With r2SCAN, we obtain for CaTi2In4 in I4/mmm a bulk modulus of 75 GPa.

With MACE-MPA-0 (machine-learned potential), we obtain for Au<sub>2</sub>CuAg<sub>5</sub> in Pmm2 a bulk modulus of 95 GPa.

With PBEsol, we obtain for Al<sub>3</sub>V<sub>2</sub> in C2/m a bulk modulus of 136 GPa.

Calculations on HgZn2SeTe2 in Pm with Stillinger-Weber (force field) yield a bulk modulus of 58 GPa.

With PET-OMAD-S (machine-learned potential), we obtain for CdHgZn2S4 in I-4 a bulk modulus of 67 GPa.

With PBEsol, we obtain for MgLaNi2Ga2 in P-3m1 a bulk modulus of 92 GPa.

Calculations on TiNb<sub>3</sub>Hf<sub>2</sub>C<sub>6</sub> in C2/m with PET-OMat-S (machine-learned potential) yield a bulk modulus of 257 GPa.

With PBEsol, we obtain for Ti<sub>8</sub>C<sub>4</sub>NO<sub>3</sub> in R-3m a bulk modulus of 254 GPa.

Calculations on ZrScMg in I4mm with PBEsol yield a bulk modulus of 61 GPa.

Calculations on Li2BaSrBi2 in C2/m with HSE06 yield a bulk modulus of 30 GPa.

With PBEsol, we obtain for Sc2PBi in P63/mmc a bulk modulus of 82 GPa.

Calculations on Al<sub>3</sub>CuTi<sub>2</sub> in P6<sub>3</sub>/mmc with SevenNet-0 (machine-learned potential) yield a bulk modulus of 122 GPa.

Calculations on Pd<sub>4</sub>Co<sub>7</sub>Fe in P3m1 with PET-OMat-S (machine-learned potential) yield a bulk modulus of 175 GPa.

With SevenNet-l3i5 (machine-learned potential), we obtain for Ba2AuO2Br in R-3m a bulk modulus of 39 GPa.

With r2SCAN, we obtain for SnAgSiAs<sub>3</sub> in P1 a bulk modulus of 63 GPa.

With rVV10, we obtain for BiAlSe in P2<sub>1</sub>/m a bulk modulus of 20 GPa.